Computed values

Calculations on LaMoO4Cl (P21/c) with HSE06 yield a calculated Eg of 4.14 eV.
Calculations on Cu₂CdSnSe₂S₂ (Fmm2, No. 42) with HSE06 yield a calculated Eg of 0.86 eV.
Calculations on C12H6O4S4 (P21/c) with r2SCAN+rVV10 yield a calculated Eg of 1.18 eV.
With r2SCAN, we obtain for SrMg₂Au₂ (I4/mmm, No. 139) a calculated Eg of 0.00 eV.